AlGeSe (P-3m1) | evGW0 from r2SCAN | least direct gap by evGW0: 1.88 eV
ZrYLiON2 (R3m) | evGW0 from r2SCAN | least direct gap by evGW0: 4.06 eV